DFT results

Task: estimate the r2SCAN meta-GGA result for fluorite-type NbH2 [Fm-3m].
Answer: density 6.71 g/cm³, energy above competing phases -31 meV/atom, cohesive energy 3.97 eV/atom and states at Fermi level 0.31 per eV per atom
Experiment gives it a cohesive energy of 4.13 eV per atom.

Task: estimate the r2SCAN+rVV10 result for La2NCl3 [No. 132].
Answer: net moment 0.00 μB per atom